DFT results

r2SCAN gives a Ga atom (bonded to 4 O; 3.57 Å from the defect) at an O vacancy holding one H (charge +1; as H on metal; the missing O was bonded to 2 In and 2 Zn; nearest metals Zn at 2.0 Å, Zn at 2.0 Å, In at 2.1 Å, Zn at 3.2 Å and Ga at 3.3 Å) in a-InGaZnO4 (cooling rate 270 K/ps) (remark: not checked against measurements; a learned potential made the glass; includes a lasting rearrangement of the glass; without the cell's charged background, about 0.2 eV higher per unit of positive charge; with the core hole its sign may differ) an initial-state chemical shift of the Ga 1s binding energy from its mean in the defect-free film of 0.02 eV and an initial-state Ga 1s core-level binding energy shift relative to the same atom in the defect-free structure of -0.07 eV.